First-principles data

With r2SCAN+rVV10, we obtain for the band of the Ga-F stretch of F bonded to Ga and W (mixed with the Zn-O stretch of OH bonded to two Zn; one mode per cell) at the reacting site after the step O-H* + WF6 → O-WF5* + HF on amorphous InGaZnO4 with 6.9 OH per nm² (1.2 nm² cell) (remark: one small patch, and a learned potential made the glass; the product may have lower forms) a mean length of the stretching bonds of 1.948 Å and a Cartesian force constant between the bond's two atoms (along the bond) of 6.1 eV/Å².
With r2SCAN + one-dimensional multiphonon theory with HSE06 coupling, we obtain for C on O's site next to a vacancy of O in β-Ga2O3 in C2/m (on the O site with 3 Ga neighbours at a mean 1.91 Å and the O site with 4 Ga neighbours at a mean 2.01 Å, net spin 1 μB at charge +1 and 0 μB at charge 0, in a metastable form at charge 0) (remark: one charge is never the lowest (negative U); a lower electronic state was found; other routes probably dominate; such values missed their lab check badly, and real capture can be far faster) a direct multiphonon capture cross-section at 300 K (electron capture at charge +1) of 7.8e-19 cm².
With r2SCAN meta-GGA, we obtain for the bound P–vacancy pair, with the vacancy on the Ta site, in TaN in P-62m, No. 189 (lowest-energy Ta site, P coordinated by 3 N, vacancy formation energy included, P referenced to P2 gas and Ta to the pure element) (remark: not checked against measurements) a solution energy (without zero-point energy) of 3.39 eV and a solution energy (with zero-point energy) of 3.44 eV.
With r2SCAN on r2SCAN+rVV10 geometries, we obtain for a C atom (bonded to 2 H, N and C; C-N 1.48 Å, C-C 1.52 Å; one of 3 alike) of intact adsorbed Hf(NEtMe)4 on bare TiN (100) substrate (coverage = 0.56/nm2) (remark: the hole is probably overscreened in this small cell) a Bader charge of C (with the core hole, counting its charge) of -0.77 e and an adsorbate's gain of Bader electrons with the core hole (which overstates the charge transfer) of 0.53.
With transition-state theory with Eckart tunneling on PBE0-D3(BJ)//ωB97X-D3(BJ) (ωB97X-V for some structures), we obtain for the gas-phase ligand exchange Ru(acac)2(CO)2 + AlCl3 → Ru(acac)Cl(CO)2 + Al(acac)Cl2 (acac: acetylacetonate) (remark: not checked against measurements; in ωB97M-V at 300 °C it's limited by collisions, so only an upper bound; overstated, as the saddle lies below the reactants) a log10 of the rate constant in cm³ molecule⁻¹ s⁻¹ (100 °C, high-pressure limit) of -9.6, a log10 of the rate constant in cm³ molecule⁻¹ s⁻¹ (200 °C, high-pressure limit) of -9.6, a log10 of the rate constant in cm³ molecule⁻¹ s⁻¹ (300 °C, high-pressure limit) of -9.6 and a log10 of the rate constant in cm³ molecule⁻¹ s⁻¹ (400 °C, high-pressure limit) of -9.6.
Calculations on a hydrogen–titanium defect pair (H$_{\mathrm{i}}$–Ti$_{\mathrm{Si}}$) in β-Si$_{3}$N$_{4}$ (total magnetic moment 1 μB for q = -2 and 0 μB for q = -3, metastable configuration at q = -2) with r2SCAN meta-GGA (remark: the pair isn't bound at some charges; such values missed their lab check) yield an emission width at 0 K (hole capture at charge -3) of 0.66 eV.
Calculations on an O vacancy near the interface of HfO$_{2}$/SiO$_{2}$ on Si(110) (in amorphous SiO$_{2}$, 0.2 Å from interface 1 with the upper Si(110) face, site coordinated by 2 Si) with HSE06 hybrid DFT (remark: one site in one model; one charge is only metastable; this method missed its lab check; includes rebonding) yield a mass-weighted displacement ΔQ between the charge states (+1/0) of 16.2 amu^½ Å.
Calculations on an N dangling bond (backed by two Si) with O in place of the N near the interface of Si2N2O on Si(001) (3.2 Å into the amorphous Si2N2O from interface 2) with r2SCAN meta-GGA (remark: one site in one model; shallow levels aren't counted) yield a stable charge across the gap of Si of 0.00 e.